formula  space group  system  functional  theoretical band gap [eV]
Ba2Pt4GeSb3  P-4m2  (110) plane strained biaxially by +0.8%  OFR2  0.00
Sn6GeC5  P3m1  -  optB88-vdW  0.00
Sc3YN2  P63/mmc  +1.2% biaxial strain in the (0001) plane  SCAN+rVV10  0.00
Ag6SbPSe6  R3  in the Ag6SbPS6 lattice  MS2  0.29